{"formula": "SiO₂(101) (α-cristobalite, 4.9 single silanols/nm²)", "case": "band of the antisymmetric C-H stretch of CH3 bonded to C (8 modes per cell) at the reacting site after the step O-SiMe3* + [AlMe2(OiPr)]2 → O-Al2Me3(OiPr)2* + SiMe4 (earlier: SiMe3(NMe2) binds at O-H and loses NMe2 as HNMe2), cell area 1.6 nm²", "xc": "PBEsol", "remark": "the product may have lower forms", "mean length of the bonds involved in the stretch [Å]": 1.103}